| formula | case | theory | remark | result |
|---|---|---|---|---|
| solid Al(NMe3)H3 | hypothetical molecular crystal isostructural with the Ga analogue, space group R3m, 1 f.u. per primitive cell | rev-vdW-DF2 | the crystal has an imaginary mode | mean Al-N bond length 2.015 Å; shortest intermolecular C-H contact 2.82 Å; shortest intermolecular H-H contact 2.38 Å; shortest intermolecular C-C contact 4.09 Å; shortest intermolecular Al-C contact 4.36 Å |
| solid Al(C9H15N2)(Me)2 (C9H15N2 has SMILES CC(C)(C)NCc1ccc[n-]1) | molecular crystal, space group P21/c, Z = 4 in the primitive cell | rev-vdW-DF2 | - | mean Al-N bond length 1.972 Å; mean Al-C bond length 1.976 Å; shortest intermolecular C-H contact 2.29 Å; shortest intermolecular N-H contact 2.69 Å; shortest intermolecular H-H contact 2.30 Å; shortest intermolecular Al-C contact 4.26 Å |